First-principles data

| crystal | case | theory | remark | result |
|---|---|---|---|---|
| neutral Se atom interacting with a neutral Sb atom in vacuum | lowest-energy electronic solution found, interaction potential in units of the bare nucleus–nucleus Coulomb energy | scalar-relativistic r²SCAN | not checked against measurements | screening function (2.2 Å apart) -0.000264 |
| neutral He atom interacting with a neutral Ir atom in vacuum | lowest-energy electronic solution found, interaction potential in units of the bare nucleus–nucleus Coulomb energy | scalar-relativistic r²SCAN | not checked against measurements; lacks spin-orbit coupling, which matters here | screening function (2 Å apart) 0.000305; screening function (2.2 Å apart) 0.000210; screening function (2.4 Å apart) 0.000136; screening function (2.6 Å apart) 9.01e-05; screening function (2.8 Å apart) 6.13e-05 |
| neutral Mn atom interacting with a neutral Te atom in vacuum | lowest-energy electronic solution found, interaction potential in units of the bare nucleus–nucleus Coulomb energy | scalar-relativistic r²SCAN | not checked against measurements | screening function (2.2 Å apart) -0.000283 |
| neutral Na atom interacting with a neutral I atom in vacuum | lowest-energy electronic solution found, interaction potential in units of the bare nucleus–nucleus Coulomb energy | scalar-relativistic r²SCAN | not checked against measurements | screening function (0.2 Å apart) 0.246; screening function (0.25 Å apart) 0.190; screening function (0.3 Å apart) 0.151; screening function (0.35 Å apart) 0.123; screening function (0.4 Å apart) 0.100; screening function (0.45 Å apart) 0.0814 |
| neutral Cl atom interacting with a neutral Sc atom in vacuum | lowest-energy electronic solution found, interaction potential in units of the bare nucleus–nucleus Coulomb energy | scalar-relativistic r²SCAN | not checked against measurements | screening function (1 Å apart) 0.0152; screening function (1.1 Å apart) 0.0111; screening function (1.2 Å apart) 0.00818; screening function (1.3 Å apart) 0.00561; screening function (1.4 Å apart) 0.00363; screening function (1.5 Å apart) 0.00208 |
| an isolated pair of neutral Pd and Bi atoms | lowest electronic state found, the interaction energy over the bare nuclei's repulsion | scalar-relativistic r²SCAN | not checked against measurements | screening function (0.9 Å apart) 0.00839; screening function (1 Å apart) 0.00592; screening function (1.1 Å apart) 0.00422 |
| an isolated pair of neutral Sc and Kr atoms | lowest electronic state found, the interaction energy over the bare nuclei's repulsion | scalar-relativistic r²SCAN | not checked against measurements | screening function (0.25 Å apart) 0.188; screening function (0.3 Å apart) 0.147; screening function (0.35 Å apart) 0.119; screening function (0.4 Å apart) 0.0960; screening function (0.45 Å apart) 0.0759; screening function (0.5 Å apart) 0.0612 |
| neutral He atom interacting with a neutral Ge atom in vacuum | lowest-energy electronic solution found, interaction potential in units of the bare nucleus–nucleus Coulomb energy | scalar-relativistic r²SCAN | not checked against measurements | screening function (0.07 Å apart) 0.593; screening function (0.1 Å apart) 0.497; screening function (0.125 Å apart) 0.434; screening function (0.15 Å apart) 0.380; screening function (0.2 Å apart) 0.291; screening function (0.25 Å apart) 0.223 |
| neutral Pd atom interacting with a neutral Ta atom in vacuum | lowest-energy electronic solution found, interaction potential in units of the bare nucleus–nucleus Coulomb energy | scalar-relativistic r²SCAN | not checked against measurements; lacks spin-orbit coupling, which matters here | screening function (1.8 Å apart) 1.83e-05; screening function (2 Å apart) -9.99e-05; screening function (2.2 Å apart) -0.000147 |
| neutral Na atom interacting with a neutral Te atom in vacuum | lowest-energy electronic solution found, interaction potential in units of the bare nucleus–nucleus Coulomb energy | scalar-relativistic r²SCAN | not checked against measurements | screening function (2.2 Å apart) -0.000190; screening function (2.4 Å apart) -0.000489 |
| neutral Xe atom interacting with a neutral W atom in vacuum | lowest-energy electronic solution found, interaction potential in units of the bare nucleus–nucleus Coulomb energy | scalar-relativistic r²SCAN | not checked against measurements; lacks spin-orbit coupling, which matters here | screening function (3.25 Å apart) -8.13e-07 |
| an isolated pair of neutral B and P atoms | lowest electronic state found, the interaction energy over the bare nuclei's repulsion | scalar-relativistic r²SCAN | not checked against measurements | screening function (0.3 Å apart) 0.232; screening function (0.35 Å apart) 0.190; screening function (0.4 Å apart) 0.155; screening function (0.45 Å apart) 0.127; screening function (0.5 Å apart) 0.104; screening function (0.6 Å apart) 0.0730 |
| neutral Ag atom interacting with a neutral Lu atom in vacuum | lowest-energy electronic solution found, interaction potential in units of the bare nucleus–nucleus Coulomb energy | scalar-relativistic r²SCAN | not checked against measurements | screening function (1.5 Å apart) 0.000746; screening function (1.6 Å apart) 0.000503; screening function (1.8 Å apart) 0.000209; screening function (2 Å apart) 5.42e-05; screening function (2.2 Å apart) -3.04e-05; screening function (2.4 Å apart) -7.68e-05 |
| an isolated pair of neutral Ge and Pt atoms | lowest electronic state found, the interaction energy over the bare nuclei's repulsion | scalar-relativistic r²SCAN | not checked against measurements | screening function (0.8 Å apart) 0.0113; screening function (0.9 Å apart) 0.00779 |
| neutral Cr atom interacting with a neutral Ba atom in vacuum | lowest-energy electronic solution found, interaction potential in units of the bare nucleus–nucleus Coulomb energy | scalar-relativistic r²SCAN | not checked against measurements | screening function (0.7 Å apart) 0.0233; screening function (0.8 Å apart) 0.0166; screening function (0.9 Å apart) 0.0118; screening function (1 Å apart) 0.00817; screening function (1.1 Å apart) 0.00580; screening function (1.2 Å apart) 0.00416 |
| neutral F atom interacting with a neutral Cd atom in vacuum | lowest-energy electronic solution found, interaction potential in units of the bare nucleus–nucleus Coulomb energy | scalar-relativistic r²SCAN | not checked against measurements | screening function (0.2 Å apart) 0.259; screening function (0.25 Å apart) 0.200; screening function (0.3 Å apart) 0.157; screening function (0.35 Å apart) 0.126; screening function (0.4 Å apart) 0.104; screening function (0.45 Å apart) 0.0854 |
| neutral Ne atom interacting with a neutral Ge atom in vacuum | lowest-energy electronic solution found, interaction potential in units of the bare nucleus–nucleus Coulomb energy | scalar-relativistic r²SCAN | not checked against measurements | screening function (0.45 Å apart) 0.0855; screening function (0.5 Å apart) 0.0699; screening function (0.6 Å apart) 0.0485; screening function (0.7 Å apart) 0.0348; screening function (0.8 Å apart) 0.0239; screening function (0.9 Å apart) 0.0160 |
| neutral Al atom interacting with a neutral Rb atom in vacuum | lowest-energy electronic solution found, interaction potential in units of the bare nucleus–nucleus Coulomb energy | scalar-relativistic r²SCAN | not checked against measurements | screening function (0.2 Å apart) 0.263; screening function (0.25 Å apart) 0.205; screening function (0.3 Å apart) 0.160; screening function (0.35 Å apart) 0.128; screening function (0.4 Å apart) 0.104; screening function (0.45 Å apart) 0.0867 |
| neutral V atom interacting with a neutral Fe atom in vacuum | lowest-energy electronic solution found, interaction potential in units of the bare nucleus–nucleus Coulomb energy | scalar-relativistic r²SCAN | not checked against measurements; r2SCAN's free V atom has a configuration that isn't the lowest in CCSD(T) | screening function (1.4 Å apart) 0.000162; screening function (1.5 Å apart) -0.000136; screening function (1.6 Å apart) -0.000281 |
| isolated neutral Ba–Ba atom pair | lowest-energy electronic solution found, interaction potential in units of the bare nucleus–nucleus Coulomb energy | scalar-relativistic r²SCAN | not checked against measurements | screening function (0.8 Å apart) 0.0143; screening function (0.9 Å apart) 0.0104; screening function (1 Å apart) 0.00776; screening function (1.1 Å apart) 0.00595; screening function (1.2 Å apart) 0.00465; screening function (1.3 Å apart) 0.00366 |
| neutral Sc atom interacting with a neutral Cr atom in vacuum | lowest-energy electronic solution found, interaction potential in units of the bare nucleus–nucleus Coulomb energy | scalar-relativistic r²SCAN | not checked against measurements | screening function (0.5 Å apart) 0.0666; screening function (0.6 Å apart) 0.0440; screening function (0.7 Å apart) 0.0277; screening function (0.8 Å apart) 0.0181; screening function (0.9 Å apart) 0.0124; screening function (1 Å apart) 0.00836 |
| an isolated pair of neutral Sr and Tl atoms | lowest electronic state found, the interaction energy over the bare nuclei's repulsion | scalar-relativistic r²SCAN | not checked against measurements; lacks spin-orbit coupling, which matters here | screening function (1.1 Å apart) 0.00444; screening function (1.2 Å apart) 0.00323; screening function (1.3 Å apart) 0.00238; screening function (1.4 Å apart) 0.00177; screening function (1.5 Å apart) 0.00132; screening function (1.6 Å apart) 0.000991 |
| an isolated pair of neutral Rb and Bi atoms | lowest electronic state found, the interaction energy over the bare nuclei's repulsion | scalar-relativistic r²SCAN | not checked against measurements | screening function (0.35 Å apart) 0.0826; screening function (0.4 Å apart) 0.0652; screening function (0.45 Å apart) 0.0516; screening function (0.5 Å apart) 0.0410; screening function (0.6 Å apart) 0.0271; screening function (0.7 Å apart) 0.0187 |
| an isolated pair of neutral S atoms | lowest electronic state found, the interaction energy over the bare nuclei's repulsion | scalar-relativistic r²SCAN | not checked against measurements | screening function (0.45 Å apart) 0.107; screening function (0.5 Å apart) 0.0877; screening function (0.6 Å apart) 0.0619; screening function (0.7 Å apart) 0.0459; screening function (0.8 Å apart) 0.0351; screening function (0.9 Å apart) 0.0264 |